DFT results

PBE predicts that the (110) surface of VFeCoSi (F-43m) (4.0 Å film) has a surface energy of 2.15 J m⁻².
PBEsol predicts that the BaH6Pb(11-20) surface (R-3m) (film thickness 10.9 Å) has a surface energy of 0.25 J m⁻².
PBE gives the (100) surface of LiLaTiO4 (P4/nmm) (7.5 Å film) a surface energy of 0.76 J m⁻².
PET-OMAD-S+D3(BJ) (machine-learned potential) gives the cubic aluminum monophosphide(110) surface (film thickness 13.6 Å) a surface energy of 1.31 J m⁻².
r2SCAN predicts that the (10-10) surface of CoNi2Si6 (P-3m1) (13.2 Å film) (remark: doubtful: it includes the strain energy of another functional's geometry) has a surface energy of 1.78 J m⁻².
PET-MAD-S 1.6 (machine-learned potential) predicts that the trigonal tellurium(0001) surface (P3121) (film thickness 5.9 Å) has a surface energy of 0.34 J m⁻².
MACE-MPA-0 (machine-learned potential) gives the silicon(IV) oxide(100) surface (I41/amd) (film thickness 7.0 Å) a surface energy of 0.95 J m⁻². As measured, SiO2 (phase not stated) has a mean surface energy of 0.2577 J/m² (powder, filler surface in air, sum of dispersion and polar components, gravimetric wetting measurement).
PET-OMat-S (machine-learned potential) gives the CsCl-type nickel monoaluminide(110) surface (film thickness 12.3 Å) a surface energy of 1.57 J m⁻².